Formula, System, Functional, Remark, Infrared intensity per cell of a single line as high as the gain peak [km/mol]
α-cristobalite SiO2(101) with 4.9 single silanols per nm², "gain peak (mostly the C-C stretch of CH bonded to two C and Hf) in the infrared difference spectrum (after less before, reacting groups only, field normal to the surface, 20 cm-1 line width) of the step O-H* + Hf(MeCp)2Me(OMe) → O-Hf(MeCp)Me(OMe)* + MeCpH, 1.6 nm² cell", r2SCAN+rVV10, not checked against measurements; the product may have lower forms, 2.4
H/Si(100)-(2×1) at 1 ML coverage (one H on each dimerized Si), "gain peak (mostly the antisymmetric deformation of CH3 bonded to C) in the infrared difference spectrum (after less before, reacting groups only, field normal to the surface, 20 cm-1 line width) of the step Si-H* + Mo(NtBu)2(NMe2)2 → Si-Mo(NtBu)2(NMe2)* + HNMe2, cell covering 1.2 square nanometres", r2SCAN+rVV10, not checked against measurements; the product may have lower forms, 10